rev-vdW-DF2 gives the band of the rock of CH3 bonded to Si (the higher in wavenumber of 2 such; 2 modes per cell) at the reacting site after the step O-H* + SiMe3(NEt2) → O-SiMe2(NEt2)* + CH4 on α-cristobalite SiO₂(101) surface with 4.9 single silanol groups per nm² (1.6 nm² cell) (remark: not checked against measurements; the product may have lower forms) an IR intensity per cell from the dynamic dipole normal to the surface of 25 km/mol. DFT (PBEsol) gives the band of the rock of CH3 bonded to C (mixed with the rock of CH2 bonded to two C; rock of CH2 bonded to C and Si; one mode per cell) at the reacting site after the step Si-H* + Si(nPr)(OMe)3 → Si-Si(nPr)(OMe)2* + MeOH on Si(100)-(2×1)-H phase with all dimers doubly occupied as H–Si–Si–H (1.2 nm² cell) (remark: not checked against measurements; the product may have lower forms) an IR intensity per cell from the dynamic dipole normal to the surface of 8.2 km/mol. DFT (PBEsol) predicts that the band of the C-C stretch of CH bonded to two C and Ru (mixed with the bend of CH bonded to two C and Ru; the highest in wavenumber of 4 such; 2 modes per cell) at the reacting site after the step RuCp2 → Ru(C5H5)* + C5H5* on Ru(0001) with a (2×2) O adlayer at quarter-monolayer coverage in hcp hollows (1.0 nm² cell) (remark: not checked against measurements; the product may have lower forms) has an IR intensity per cell from the dynamic dipole normal to the surface of 0.0 km/mol.